{"compound": "orthorhombic TaMo7", "space_group": "Cmmm", "method": "DFT (r2SCAN)", "imaginary part of the dielectric constant due to interband transitions at 3 eV": 22, "imaginary part of the dielectric constant due to interband transitions at 5 eV": 19}
{"compound": "hexagonal Ba2PdCuBi2", "space_group": "P-6m2", "method": "r²SCAN+rVV10", "imaginary part of the dielectric constant due to interband transitions at 3 eV": 7.2, "imaginary part of the dielectric constant due to interband transitions at 5 eV": 5.7}
{"compound": "monoclinic La4SnBiSe2", "space_group": "P2/m", "method": "r²SCAN+rVV10", "imaginary part of the dielectric constant due to interband transitions at 3 eV": 8.8, "imaginary part of the dielectric constant due to interband transitions at 5 eV": 7.9}
{"compound": "tetragonal Ti4CoPd3", "space_group": "P4/mmm", "method": "DFT (r2SCAN)", "imaginary part of the dielectric constant due to interband transitions at 0.5 eV": 99, "imaginary part of the dielectric constant due to interband transitions at 0.75 eV": 71, "imaginary part of the dielectric constant due to interband transitions at 1 eV": 40, "imaginary part of the dielectric constant due to interband transitions at 1.25 eV": 27, "imaginary part of the dielectric constant due to interband transitions at 1.5 eV": 20, "imaginary part of the dielectric constant due to interband transitions at 2 eV": 14}
{"compound": "tetragonal Ca2Pd5In", "space_group": "I4/mmm", "method": "DFT (r2SCAN)", "imaginary part of the dielectric constant due to interband transitions at 3 eV": 13, "imaginary part of the dielectric constant due to interband transitions at 5 eV": 5.3}
{"compound": "monoclinic Ni4Cu2Zn3", "space_group": "C2/m", "method": "DFT (r2SCAN)", "imaginary part of the dielectric constant due to interband transitions at 3 eV": 12, "imaginary part of the dielectric constant due to interband transitions at 5 eV": 7.9}
{"compound": "orthorhombic Au4Sn3Bi", "space_group": "Cmmm", "method": "DFT (r2SCAN)", "imaginary part of the dielectric constant due to interband transitions at 0.5 eV": 96, "imaginary part of the dielectric constant due to interband transitions at 0.75 eV": 44, "imaginary part of the dielectric constant due to interband transitions at 1 eV": 28, "imaginary part of the dielectric constant due to interband transitions at 1.25 eV": 24, "imaginary part of the dielectric constant due to interband transitions at 1.5 eV": 23, "imaginary part of the dielectric constant due to interband transitions at 2 eV": 20}
{"compound": "hexagonal SnTeSe3", "space_group": "P63mc", "method": "r²SCAN+rVV10", "imaginary part of the dielectric constant due to interband transitions at 0.5 eV": 21, "imaginary part of the dielectric constant due to interband transitions at 0.75 eV": 28, "imaginary part of the dielectric constant due to interband transitions at 1 eV": 27, "imaginary part of the dielectric constant due to interband transitions at 1.25 eV": 25, "imaginary part of the dielectric constant due to interband transitions at 1.5 eV": 30, "imaginary part of the dielectric constant due to interband transitions at 2 eV": 29}